La<sub>4</sub>ON<sub>2</sub> in R-3m; r2SCAN+rVV10; exfoliation energy 84.3 meV/Å²; exfoliation energy 141 meV/atom; exfoliation energy from a better stacking 85.2 meV/Å²; layer states at Fermi level 0.29 per eV per atom; layer band overlap 0.65 eV
CoPd<sub>2</sub>Se<sub>6</sub> in C2/m; r2SCAN+rVV10; exfoliation energy 27.7 meV/Å²; exfoliation energy 106 meV/atom; exfoliation energy from a better stacking 38.7 meV/Å²; layer states at Fermi level 0.37 per eV per atom; layer work function 5.69 eV
Ca<sub>2</sub>I<sub>3</sub>Cl in C2/m; r2SCAN+rVV10; exfoliation energy 8.1 meV/Å²; exfoliation energy 45 meV/atom; layer ionisation energy 7.04 eV; layer electron affinity 2.63 eV
Sr<sub>3</sub>Au in Cmcm; r2SCAN+rVV10; exfoliation energy 49.4 meV/Å²; exfoliation energy 280 meV/atom; layer states at Fermi level 0.96 per eV per atom; layer work function 2.78 eV; layer thickness between outermost nuclei 4.59 Å
BaSrNiZn in R3m; r2SCAN+rVV10; exfoliation energy 41.4 meV/Å²; exfoliation energy 165 meV/atom; layer states at Fermi level 0.86 per eV per atom; layer step in vacuum level 0.11 eV; layer thickness between outermost nuclei 4.09 Å
Ba2RhIrGe2 in P-4m2; r2SCAN+rVV10; exfoliation energy 39.1 meV/Å²; exfoliation energy 114 meV/atom; layer states at Fermi level 0.70 per eV per atom; layer work function 2.71 eV; layer net moment 1.01 μB per formula unit
BaSrIrGa in R3m; r2SCAN+rVV10; exfoliation energy 37.3 meV/Å²; exfoliation energy 152 meV/atom; layer step in vacuum level 0.08 eV; layer thickness between outermost nuclei 4.02 Å; layer strain when freed 1.4 %
Sc<sub>3</sub>C<sub>2</sub> in R-3m; r2SCAN+rVV10; exfoliation energy 100.5 meV/Å²; exfoliation energy 196 meV/atom; exfoliation energy from a better stacking 105.1 meV/Å²; layer states at Fermi level 0.55 per eV per atom; layer work function 3.93 eV